Calculated properties

| Crystal | Symmetry | Method | Formation energy [eV/atom] |
|---|---|---|---|
| C20H8Se2 | P21/c | r2SCAN+D3(BJ) | 0.03 |